First-principles data

Calculations on Pt2LaAs2 (No. 129) with DFT-r2SCAN yield a net magnetization of 0.00 μB/atom.
With DFT-r2SCAN, we obtain for SnVNi2 (No. 139) a net magnetization of 0.00 μB/atom.
Calculations on TcN4Cl2 (No. 139) with r2SCAN+rVV10 yield a net magnetization of 0.00 μB/atom.
With DFT-r2SCAN, we obtain for Sn2Ni2Fe (No. 156) a net magnetization of 0.00 μB/atom.
Calculations on MnSr2O2Cl2 (No. 139) with r2SCAN+U yield a net magnetization of 0.00 μB/atom.
Calculations on Mn6Ru2Au (I4/mmm) with DFT-r2SCAN yield a net magnetization of 0.00 μB/atom.
Calculations on MoCrNa2S4 (No. 166) with DFT-r2SCAN yield a net magnetization of 0.75 μB/atom.
With r2SCAN+rVV10, we obtain for AcRbGeSe4 (No. 4) a net magnetization of 0.00 μB/atom.